| compound | symmetry | case | method | effective mass of electrons [m0] |
|---|---|---|---|---|
| C2H6Zn | P21/c | at 2 GPa | HSE12 | 0.93 |
| In2Si2O7 | P21/m | +1.5% uniaxial strain along [100] | DFT (PBEsol) | 0.32 |
| C10H5ClO3 | P-1 | at 4 GPa | HSE06+D3(BJ) | 2.72 |
| half-Heusler TiNiGe | F-43m | +0.8% uniaxial strain along [111] | DFT (LDA) | 0.88 |